DFT results

Formula  Symmetry  Theory  Result
Sn2Au2Mg2La  R-3m  DFT (r2SCAN)  Bader volume averaged over La sites 24.9 Å3; Bader volume averaged over Mg sites 6.4 Å3; Bader volume averaged over Au sites 30.9 Å3; Bader volume averaged over Sn sites 30.2 Å3
CsLiBaBr4  P21/m  r2SCAN+rVV10  Bader volume averaged over Cs sites 40.2 Å3; Bader volume averaged over Li sites 3.5 Å3; Bader volume averaged over Ba sites 27.7 Å3; Bader volume averaged over Br sites 42.3 Å3
AlPt3Ti  C2/c  DFT (r2SCAN)  Bader volume averaged over Ti sites 8.8 Å3; Bader volume averaged over Pt sites 20.1 Å3; Bader volume averaged over Al sites 5.7 Å3
Pt2Ni5Mn  Pbam  DFT (r2SCAN)  Bader volume averaged over Mn sites 9.8 Å3; Bader volume averaged over Ni sites 10.7 Å3; Bader volume averaged over Pt sites 17.4 Å3
AlPd3La2Ge4  P-4m2  DFT (r2SCAN)  Bader volume averaged over La sites 21.7 Å3; Bader volume averaged over Pd sites 20.6 Å3; Bader volume averaged over Al sites 10.2 Å3; Bader volume averaged over Ge sites 20.2 Å3
Rh2Ni2ZrHf2As4  Pm  DFT (r2SCAN)  Bader volume averaged over Hf sites 13.6 Å3; Bader volume averaged over Zr sites 13.3 Å3; Bader volume averaged over Ni sites 12.9 Å3; Bader volume averaged over Rh sites 18.3 Å3; Bader volume averaged over As sites 20.0 Å3
TaMn2Sr3O9  P-3m1  r2SCAN+U  Bader volume averaged over Sr sites 15.5 Å3; Bader volume averaged over Mn sites 7.0 Å3; Bader volume averaged over Ta sites 8.7 Å3; Bader volume averaged over O sites 12.3 Å3
CrMn3Te4  P-3m1  DFT (r2SCAN)  Bader volume averaged over Mn sites 13.6 Å3; Bader volume averaged over Cr sites 13.3 Å3; Bader volume averaged over Te sites 34.5 Å3
La2BaSi6  P6/mmm  DFT (r2SCAN)  Bader volume averaged over Ba sites 24.7 Å3; Bader volume averaged over La sites 23.6 Å3; Bader volume averaged over Si sites 22.2 Å3
Pt3Ti2Zr3  P6_3/mcm  DFT (r2SCAN)  Bader volume averaged over Zr sites 16.0 Å3; Bader volume averaged over Ti sites 10.4 Å3; Bader volume averaged over Pt sites 26.2 Å3
Bi2SF4  P42/mnm  DFT (r2SCAN)  Bader volume averaged over Bi sites 16.7 Å3; Bader volume averaged over S sites 23.7 Å3; Bader volume averaged over F sites 11.7 Å3
β-BeO2H2  -  DFT (r2SCAN)  Bader volume averaged over Be sites 1.4 Å3; Bader volume averaged over O sites 15.5 Å3; Bader volume averaged over H sites 2.0 Å3
PdNiHf4  P4/mcc  DFT (r2SCAN)  Bader volume averaged over Hf sites 18.1 Å3; Bader volume averaged over Ni sites 18.2 Å3; Bader volume averaged over Pd sites 21.2 Å3
MgSiF6  R-3  DFT (r2SCAN)  Bader volume averaged over Mg sites 4.5 Å3; Bader volume averaged over Si sites 2.3 Å3; Bader volume averaged over F sites 13.8 Å3
Au2Sb  C2/m  DFT (r2SCAN)  Bader volume averaged over Au sites 21.8 Å3; Bader volume averaged over Sb sites 22.2 Å3
V12Si3P  Pmmm  DFT (r2SCAN)  Bader volume averaged over V sites 11.1 Å3; Bader volume averaged over Si sites 17.4 Å3; Bader volume averaged over P sites 17.4 Å3